First-principles data

Crystal, Symmetry, System, Method, Remark, LTC at 300 K with the defect modelled solely by its mass difference ΔM [W/m-K]
3C-carborundum, "F-43m, cubic", "Mg incorporated on the Si sublattice (MgSi), -2 charge state, 1 × 10²⁰ defects per cm³, excluding phonon scattering by free carriers", HSE06 (partly with r2SCAN force constants) + T-matrix and Boltzmann transport, the same calculation in r2SCAN missed its lab check on dopants that give free carriers; may not be converged in the phonon mesh, 530